PbSnTe$_{2}$ (space group R$\bar{3}$m, No. 166)
functional: DFT-HSE06
calculated smallest direct gap: 0.67 eV

Ca$_{2}$(O$_{2}$)F$_{2}$ (space group C2/m, No. 12)
functional: DFT-HSE06
calculated smallest direct gap: 6.29 eV